First-principles data

1. cubic Bi3 Y4 [I-43d]: r²SCAN+rVV10 Y 4d orbital occupancy per atom 2.1, DOS-weighted average of E − EF over occupied Y 4d states -2.31 eV, Bi 6s orbital occupancy per atom 1.6, DOS-weighted average of E − EF over occupied Bi 6s states -11.50 eV, Bi 6p orbital occupancy per atom 3.8, DOS-weighted average of E − EF over occupied Bi 6p states -3.07 eV
2. rhombohedral N8 Sc4 Ta3 Ti1 [R-3m]: r²SCAN real part of the dielectric function at 633 nm -12, dielectric loss factor ε″ at 633 nm wavelength 5.8
3. monoclinic Na3 Np2 Pu1 Se6 [C2/m]: r²SCAN+rVV10 Se 4p orbital occupancy per atom 4.7, selenium 4p band centre (filled states only, valence band top at zero) -2.84 eV
4. rhombohedral Mo2 Nb1 Ti2 [R-3m]: r²SCAN resistivity–mean free path product along the worst axis 10.8 ×10⁻¹⁶ Ω m², current spin polarisation P 1 %